Simulation summary

With GGA-PBEsol, we obtain for monoclinic SnSi2O6 in C2 (remark: doubtful: it includes the strain energy of another functional's geometry) a SiO2–SnO2 mixing energy (P3121 endmembers as reference) of 10.86 meV per atom.